Computed values

DFT-r2SCAN gives Mo₂Pd₈Cu in No. 12 a C11 of 303 GPa, a C12 of 173 GPa, a C13 of 117 GPa, a C22 of 258 GPa, a C23 of 173 GPa and a C33 of 304 GPa.

DFT-r2SCAN gives TaVC₂ in No. 166 a C11 of 573 GPa, a C12 of 144 GPa, a C13 of 151 GPa, a C33 of 581 GPa, a C44 of 239 GPa and a C14 of 16.2 GPa.

DFT-r2SCAN predicts that Fe₂Co₅Si in No. 55 has a C11 of 427 GPa, a C12 of 91.5 GPa, a C13 of 117 GPa, a C22 of 366 GPa, a C23 of 140 GPa and a C33 of 313 GPa.

r2SCAN+rVV10 predicts that PS3F in Pc has a C11 of 28.4 GPa, a C12 of 5.9 GPa, a C13 of 2.7 GPa, a C22 of 25.7 GPa, a C23 of 8.6 GPa and a C33 of 21.0 GPa.